Computed values

one H2S molecule on free-standing monolayer h-BN with a ten-atom hole (two fused rings) whose 8 rim atoms each carry one H, the relaxed defect's two sides differ, and one is called the upper, at the transition state for passing through | r2SCAN+rVV10 | largest sheet-atom displacement: 1.53 angstrom | deformation energy E_def of the sheet: 0.33 eV | total spin magnetic moment: 0.00 μB